Simulation summary

r2SCAN gives Cr2TeSe2 (space group Immm) an absorption cross section per particle volume (C_abs/V) for a small sphere immersed in water, 400 to 700 nm of 15 μm²/μm³ and an absorption cross section per particle volume (C_abs/V) for a small sphere immersed in water, 700 to 1350 nm of 6.2 μm²/μm³.
r2SCAN predicts that orthorhombic Rh₅Ge₂Si (space group Pbam, No. 55) has an absorption cross section per particle volume (C_abs/V) for a small sphere immersed in water, 400 to 700 nm of 14 μm²/μm³ and an absorption cross section per particle volume (C_abs/V) for a small sphere immersed in water, 700 to 1350 nm of 4.1 μm²/μm³.
r2SCAN+rVV10 gives Sr2Bi (space group I4/mmm) an absorption cross section per particle volume (C_abs/V) for a small sphere immersed in water, 400 to 700 nm of 8.4 μm²/μm³ and an absorption cross section per particle volume (C_abs/V) for a small sphere immersed in water, 700 to 1350 nm of 2.7 μm²/μm³.
r2SCAN predicts that TiPtAuZn (space group F-43m) has an absorption cross section per particle volume (C_abs/V) for a small sphere immersed in water, 400 to 700 nm of 17 μm²/μm³ and an absorption cross section per particle volume (C_abs/V) for a small sphere immersed in water, 700 to 1350 nm of 6.8 μm²/μm³.
r2SCAN predicts that tetragonal BaNi₄As₃ (space group P4/mmm, No. 123) has an absorption cross section per particle volume (C_abs/V) for a small sphere immersed in water, 400 to 700 nm of 27 μm²/μm³ and an absorption cross section per particle volume (C_abs/V) for a small sphere immersed in water, 700 to 1350 nm of 6.5 μm²/μm³.
r2SCAN+rVV10 gives tetragonal Ba₂Eu₂Sb₂O (space group I4/mmm, No. 139) an absorption cross section per particle volume (C_abs/V) for a small sphere immersed in water, 400 to 700 nm of 11 μm²/μm³ and an absorption cross section per particle volume (C_abs/V) for a small sphere immersed in water, 700 to 1350 nm of 4.4 μm²/μm³.
r2SCAN predicts that tetragonal TaNb₂Zn (space group P4mm, No. 99) has an absorption cross section per particle volume (C_abs/V) for a small sphere immersed in water, 400 to 700 nm of 12 μm²/μm³ and an absorption cross section per particle volume (C_abs/V) for a small sphere immersed in water, 700 to 1350 nm of 3.7 μm²/μm³.
r2SCAN predicts that tetragonal EuGdH₄ (space group P4/mmm, No. 123) has an absorption cross section per particle volume (C_abs/V) for a small sphere immersed in water, 400 to 700 nm of 17 μm²/μm³ and an absorption cross section per particle volume (C_abs/V) for a small sphere immersed in water, 700 to 1350 nm of 23 μm²/μm³.
r2SCAN predicts that tetragonal Ti₅Ge₂Sb (space group I4/mcm, No. 140) has an absorption cross section per particle volume (C_abs/V) for a small sphere immersed in water, 400 to 700 nm of 15 μm²/μm³ and an absorption cross section per particle volume (C_abs/V) for a small sphere immersed in water, 700 to 1350 nm of 6.3 μm²/μm³.
r2SCAN gives tetragonal CaCuZn₆ (space group P4/mmm, No. 123) an absorption cross section per particle volume (C_abs/V) for a small sphere immersed in water, 400 to 700 nm of 19 μm²/μm³ and an absorption cross section per particle volume (C_abs/V) for a small sphere immersed in water, 700 to 1350 nm of 1.8 μm²/μm³.
r2SCAN gives Heusler CeAg₂In an absorption cross section per particle volume (C_abs/V) for a small sphere immersed in water, 400 to 700 nm of 20 μm²/μm³ and an absorption cross section per particle volume (C_abs/V) for a small sphere immersed in water, 700 to 1350 nm of 6.0 μm²/μm³.
r2SCAN gives cubic Ba₃Rh₄Sn₄ (space group I4̄3m, No. 217) an absorption cross section per particle volume (C_abs/V) for a small sphere immersed in water, 400 to 700 nm of 19 μm²/μm³ and an absorption cross section per particle volume (C_abs/V) for a small sphere immersed in water, 700 to 1350 nm of 7.8 μm²/μm³.
r2SCAN+rVV10 gives tetragonal La₅RhS₄ (space group I4/mmm, No. 139) an absorption cross section per particle volume (C_abs/V) for a small sphere immersed in water, 400 to 700 nm of 25 μm²/μm³ and an absorption cross section per particle volume (C_abs/V) for a small sphere immersed in water, 700 to 1350 nm of 14 μm²/μm³.
r2SCAN gives Mg4Pd3Pt2 (space group P-3m1) an absorption cross section per particle volume (C_abs/V) for a small sphere immersed in water, 400 to 700 nm of 24 μm²/μm³ and an absorption cross section per particle volume (C_abs/V) for a small sphere immersed in water, 700 to 1350 nm of 4.4 μm²/μm³.
r2SCAN+rVV10 predicts that orthorhombic NbSe₃ (space group Cmcm, No. 63) has an absorption cross section per particle volume (C_abs/V) for a small sphere immersed in water, 400 to 700 nm of 11 μm²/μm³ and an absorption cross section per particle volume (C_abs/V) for a small sphere immersed in water, 700 to 1350 nm of 5.4 μm²/μm³.
r2SCAN predicts that monoclinic Ca₄ZnIn (space group C2/c, No. 15) has an absorption cross section per particle volume (C_abs/V) for a small sphere immersed in water, 400 to 700 nm of 40 μm²/μm³ and an absorption cross section per particle volume (C_abs/V) for a small sphere immersed in water, 700 to 1350 nm of 5.3 μm²/μm³.
r2SCAN gives orthorhombic Mg₂Zn₂Sn (space group Cmmm, No. 65) an absorption cross section per particle volume (C_abs/V) for a small sphere immersed in water, 400 to 700 nm of 8.6 μm²/μm³ and an absorption cross section per particle volume (C_abs/V) for a small sphere immersed in water, 700 to 1350 nm of 3.0 μm²/μm³.
r2SCAN predicts that Hf4GaC2Sb (space group P-6m2) has an absorption cross section per particle volume (C_abs/V) for a small sphere immersed in water, 400 to 700 nm of 19 μm²/μm³ and an absorption cross section per particle volume (C_abs/V) for a small sphere immersed in water, 700 to 1350 nm of 5.2 μm²/μm³.
r2SCAN gives rhombohedral V₂ZnC (space group R3m, No. 160) an absorption cross section per particle volume (C_abs/V) for a small sphere immersed in water, 400 to 700 nm of 14 μm²/μm³ and an absorption cross section per particle volume (C_abs/V) for a small sphere immersed in water, 700 to 1350 nm of 4.8 μm²/μm³.
r2SCAN gives hexagonal TiSb (space group P6₃/mmc, No. 194) an absorption cross section per particle volume (C_abs/V) for a small sphere immersed in water, 400 to 700 nm of 12 μm²/μm³ and an absorption cross section per particle volume (C_abs/V) for a small sphere immersed in water, 700 to 1350 nm of 6.1 μm²/μm³.
r2SCAN gives monoclinic SrMg₃Ga (space group P2₁/m, No. 11) an absorption cross section per particle volume (C_abs/V) for a small sphere immersed in water, 400 to 700 nm of 14 μm²/μm³ and an absorption cross section per particle volume (C_abs/V) for a small sphere immersed in water, 700 to 1350 nm of 5.8 μm²/μm³.
r2SCAN+rVV10 predicts that orthorhombic SbTe₃ (space group Pmmm, No. 47) has an absorption cross section per particle volume (C_abs/V) for a small sphere immersed in water, 400 to 700 nm of 5.4 μm²/μm³ and an absorption cross section per particle volume (C_abs/V) for a small sphere immersed in water, 700 to 1350 nm of 1.4 μm²/μm³.
r2SCAN gives trigonal TiNb₃C₂As₂ (space group P3m1, No. 156) an absorption cross section per particle volume (C_abs/V) for a small sphere immersed in water, 400 to 700 nm of 13 μm²/μm³ and an absorption cross section per particle volume (C_abs/V) for a small sphere immersed in water, 700 to 1350 nm of 4.3 μm²/μm³.
r2SCAN predicts that SrYPd2P2 (space group P-3m1) has an absorption cross section per particle volume (C_abs/V) for a small sphere immersed in water, 400 to 700 nm of 23 μm²/μm³ and an absorption cross section per particle volume (C_abs/V) for a small sphere immersed in water, 700 to 1350 nm of 7.1 μm²/μm³.
r2SCAN+rVV10 predicts that orthorhombic In₂Bi (space group Immm, No. 71) has an absorption cross section per particle volume (C_abs/V) for a small sphere immersed in water, 400 to 700 nm of 8.7 μm²/μm³ and an absorption cross section per particle volume (C_abs/V) for a small sphere immersed in water, 700 to 1350 nm of 1.7 μm²/μm³.
r2SCAN gives V6SiC4 (space group Cmcm) an absorption cross section per particle volume (C_abs/V) for a small sphere immersed in water, 400 to 700 nm of 14 μm²/μm³ and an absorption cross section per particle volume (C_abs/V) for a small sphere immersed in water, 700 to 1350 nm of 4.8 μm²/μm³.
r2SCAN gives tetragonal ZrTi₃Fe₄ (space group P4/mmm, No. 123) an absorption cross section per particle volume (C_abs/V) for a small sphere immersed in water, 400 to 700 nm of 12 μm²/μm³ and an absorption cross section per particle volume (C_abs/V) for a small sphere immersed in water, 700 to 1350 nm of 6.5 μm²/μm³.
r2SCAN+rVV10 predicts that rhombohedral GaGeSb (space group R3̄m, No. 166) has an absorption cross section per particle volume (C_abs/V) for a small sphere immersed in water, 400 to 700 nm of 5.5 μm²/μm³ and an absorption cross section per particle volume (C_abs/V) for a small sphere immersed in water, 700 to 1350 nm of 1.1 μm²/μm³.
r2SCAN gives trigonal PtB (space group P3̄m1, No. 164) an absorption cross section per particle volume (C_abs/V) for a small sphere immersed in water, 400 to 700 nm of 12 μm²/μm³ and an absorption cross section per particle volume (C_abs/V) for a small sphere immersed in water, 700 to 1350 nm of 4.0 μm²/μm³.
r2SCAN gives tetragonal Mg₂Rh₅GaB₂ (space group P4/mbm, No. 127) an absorption cross section per particle volume (C_abs/V) for a small sphere immersed in water, 400 to 700 nm of 18 μm²/μm³ and an absorption cross section per particle volume (C_abs/V) for a small sphere immersed in water, 700 to 1350 nm of 7.3 μm²/μm³.
r2SCAN gives hexagonal Ni₃InGe₂ (space group P6/mmm, No. 191) an absorption cross section per particle volume (C_abs/V) for a small sphere immersed in water, 400 to 700 nm of 22 μm²/μm³ and an absorption cross section per particle volume (C_abs/V) for a small sphere immersed in water, 700 to 1350 nm of 4.5 μm²/μm³.
r2SCAN gives tetragonal Sr₂Ir₃InSn₄ (space group P4̄m2, No. 115) an absorption cross section per particle volume (C_abs/V) for a small sphere immersed in water, 400 to 700 nm of 25 μm²/μm³ and an absorption cross section per particle volume (C_abs/V) for a small sphere immersed in water, 700 to 1350 nm of 7.0 μm²/μm³.